crystal	space group	theory	E_f [eV atom⁻¹]
Fe3Ir	P4/mmm, #123	r²SCAN	-0.2